r2SCAN on HSE06 geometries run on alpha-aluminum(III) oxide (space group R3̄c, #167), chlorine–carbon defect pair (Cl_O–C_O), charge 0, spin 1/2, about C1 symmetry, nucleus: Cl with 4 Al at 2.15 to 2.28 Å, part of the defect, 2.62 Å from the atom with the most spin finished: quadrupole coupling eQVzz/h of ³⁵Cl = 12.9 MHz, net spin on the atom (in its Voronoi cell) = 0.059 electrons